Calculated properties

| compound | system | method | remark | NQCC C_Q for ¹⁷O [MHz] |
|---|---|---|---|---|
| amorphous InGaZnO4 (a-InGaZnO4) | O atom (bonded to 2 Ga and 1 Zn at 1.79 to 1.96 Å), pristine, quenched model 1 | LAK on r²SCAN geometries | such values missed their lab check; a learned potential made the glass | 4.47 |